First-principles data

Crystal  Space group  Theory  Calculated E_gap [eV]
SnMg2Rb3F9  P-3m1, no. 164  HSE  5.59